DFT results

| Crystal | Space group | Case | Functional | Remark | Result |
|---|---|---|---|---|---|
| clean C54-TiSi2(001) surface | - | reaction Ru(cymene)(chd) → C16H21Ru* + H* (by C-H scission; Ru(cymene)(chd) = (1,3-cyclohexadiene)(p-cymene)ruthenium), 1.57 nm² supercell, gas pressure 10 Pa | transition-state theory on r2SCAN+rVV10 | this method missed its lab check on sticking probabilities; a higher saddle may lie on the way; the slab has a lower form | log10 kr (reverse reaction, kr in s⁻¹) at 250 °C 7.6; log10 of the reactive sticking probability at 250 °C 0.0 |
| fluorinated monoclinic HfO2(-111), with 18.3 F per nm² | - | ligand transfer F* + Zn(C2H5)2 → C2H5* + ZnF(C2H5), which hands C2H5 to a top Hf atom (originally bonded to 5 F and 3 O), 1.31 nm² cell | ωB97M-V//r2SCAN+rVV10 | r2SCAN+rVV10 missed its lab check on barriers; a higher saddle may lie on the way; the starting site has a lower form; the surface is metastable, as it has a lower form | ΔE‡ relative to the adsorbed state 0.27 eV; transition-state energy relative to the separated reactants -0.32 eV; reverse activation energy from the adsorbed products 0.21 eV; overall barrier including desorption (largest rise from any state to a later one) 1.65 eV |
| reaction La(NH2)2(g) + e⁻ → La(NH2)⁻(g) + NH2(g) | - | - | PBE0-D3(BJ)//ωB97X-D3(BJ) | not checked against measurements | thermodynamic threshold energy at 0 K 3.32 eV |
| Pca2₁ Hf0.5Zr0.5O2 with 3.12% Mn on cation sites, compensated by vacancies on 1.56% of O sites | - | 0 GPa, one Zr16Hf15MnO63 quasirandom supercell, lowest of the unconstrained ferroelectric switching paths found, 32 formula units | HSE06 on r2SCAN+rVV10 geometries | - | calculated VBM–CBM gap (at the transition state) 4.10 eV |
| Al5Mo intermetallic | R-3c | interstitial molybdenum (Mo_i) | r²SCAN | a host atom left its site as it relaxed; may depend on the cell's size | point-defect relaxation volume from a 192-site supercell calculation 26.0 Å³; d_min(defect–Al) 2.32 angstrom |
| Mo(CH3C(CH2)(CH3)N)* → Mo* + CH3C(CH2)(CH3)N* on the Si-terminated Mo3Si(110) surface | - | - | harmonic transition-state theory on rev-vdW-DF2 | this method missed its lab check on barriers; the saddle has no imaginary mode on a rigid slab; an earlier saddle may be higher | decadic logarithm of the forward rate coefficient in s⁻¹ at 200 °C 4.2; decadic logarithm of the forward rate coefficient in s⁻¹ at 300 °C 5.8; decadic logarithm of the forward rate coefficient in s⁻¹ at 400 °C 6.9; common logarithm of the rate constant of the back reaction in s⁻¹ per site, at 300 °C and unit coverages 6.8 |
| amorphous SiO2 slab terminated with OH at an areal density of 4.1 nm⁻² | - | etch step (*O)2SiF2 + CH3F(g) → (*O)SiF3 + *OCH3 (CH3F breaking the Si-O back bond; once the site has reacted with 1 HF), at the Si atom initially bonded to two F (1.57, 1.58 Å) and two O (1.60, 1.61 Å), 1.61 Å bond cleaved, 1.45 nm² surface cell | rev-vdW-DF2//r2SCAN+rVV10 | r2SCAN+rVV10 missed its lab check on barriers; one patch of a glass that a learned potential made; one site of one small amorphous model; the surface is metastable, as it has a lower form | intrinsic activation barrier (referenced to the adsorbed reactants) 2.20 eV; transition-state energy relative to the separated reactants 1.85 eV; Ea (reverse) 2.30 eV; overall energy barrier (largest rise from any state to a later one) 2.20 eV |
| wurtzite-type GaN with boron substituted on 8.33% of the cation sites | - | (0001) monodomain film, in-plane biaxial strain +1%, a single quasi-random Ga44B4N48 configuration | r2SCAN+rVV10 | this method missed its lab check | effective thin-film piezoelectric coefficient d33,f (substrate-clamped, along the surface normal) 1.91 pm/V |